First-principles data

r2SCAN predicts that tetragonal CeTcIrSi2 (I-4m2) has an unscreened free-electron (Drude) plasma energy of 2.74 eV, a smallest eigenvalue of the unscreened plasma frequency tensor of 2.28 eV, a lowest plasmon energy of 16.77 eV, an opaque-surface solar absorptance α_sol of 48 %, a luminous transmittance of a 10 nm thick film of 26 % and a hyperbolic window width of 0.00 eV.
r2SCAN predicts that tetragonal Fe5Co3 (P4/mmm) has an unscreened free-electron (Drude) plasma energy of 6.27 eV, a smallest eigenvalue of the unscreened plasma frequency tensor of 6.21 eV, a lowest plasmon energy of 6.97 eV, a localized surface plasmon resonance quality factor −ε1/ε2 at 633 nm of 0.01, an opaque-surface solar absorptance α_sol of 38 % and a luminous transmittance of a 10 nm thick film of 23 %.
r2SCAN gives tetragonal HfZr2Pt2 (P4/mbm) an unscreened free-electron (Drude) plasma energy of 2.93 eV, a smallest eigenvalue of the unscreened plasma frequency tensor of 2.35 eV, a lowest plasmon energy of 14.49 eV, a localized surface plasmon resonance quality factor −ε1/ε2 at 633 nm of 0.21, an opaque-surface solar absorptance α_sol of 40 % and a luminous transmittance of a 10 nm thick film of 24 %.
r2SCAN gives tetragonal Mg2Cu (I4/mcm) an unscreened free-electron (Drude) plasma energy of 7.14 eV, a smallest eigenvalue of the unscreened plasma frequency tensor of 6.81 eV, a lowest plasmon energy of 10.90 eV, a localized surface plasmon resonance quality factor −ε1/ε2 at 633 nm of 2.6, an opaque-surface solar absorptance α_sol of 15 % and a luminous transmittance of a 10 nm thick film of 29 %.